Task: estimate the RPBE//rev-vdW-DF2 result for the reaction Ru(tmm)(CO)3(g) + 6 O2(g) → Ru(s) + 5 CO2(g) + 2 CO(g) + 3 H2O(g) (tmm: trimethylenemethane) (remark: this method missed its lab check, putting depositions too far uphill).
Answer: electronic energy change of the reaction, ΔE -23.60 eV, ΔG_rxn (200 °C, each gas at 1 bar) -25.38 eV, ΔG_rxn (300 °C, each gas at 1 bar) -25.76 eV and ΔG_rxn (400 °C, each gas at 1 bar) -26.14 eV